Calculated properties

Sn on Ga's site next to a vacancy of N in wurtzite GaN (P63mc) (charge +1, spin 1/2, about C1 symmetry) was studied in hybrid DFT (HSE06), where its net spin on all the Ga atoms equals 0.51 electrons, its net spin on all the N atoms equals 0.36 electrons and its net spin on all the Sn atoms equals 0.12 electrons.